Crystal & Symmetry & Case & Theory & Density of states within about 0.2 eV of the Fermi level [states/eV per atom] \\
\hline
Mg$_2$YAu$_2$ (100) surface & I4/mmm, #139 & 4.0 Å film & r2SCAN+SOC & 0.741 \\